When CuSn$_4$(110) in Ccce, No. 68 (film thickness 11.1 Å) is calculated with r2SCAN (remark: doubtful), the N(E) within ~0.2 eV of E$_F$ is 0.428 states/eV per atom.

We ran PBE on C$_3$Nb$_2$Ta(10$\bar{1}$0) in P$\bar{3}$m1, No. 164 (film thickness 5.4 Å) and found that its E$_{vac}$ − E$_F$ is 4.07 eV.

When a (010)-oriented film of NiPdSi$_2$ (roughly 12 angstroms thick, using the ordered phase's crystallographic axes, outermost palladium atoms replaced by ruthenium) is calculated with optB88-vdW, the N(E) within ~0.2 eV of E$_F$ is 0.393 states/eV per atom.

When Ge$_3$PtSr(100) in I4mm, No. 107 (film thickness 6.7 Å) is calculated with LDA, the N(E) within ~0.2 eV of E$_F$ is 0.490 states/eV per atom.